W in Im-3m, randomly placed Zr atoms on W sites, 6.0 per 100 lattice sites by PBEsol => typical nearest-neighbour Zr–Zr separation 3.26 angstrom, typical nearest-neighbor distance from Zr to W 2.75 angstrom, typical nearest-neighbour W–W separation 2.69 angstrom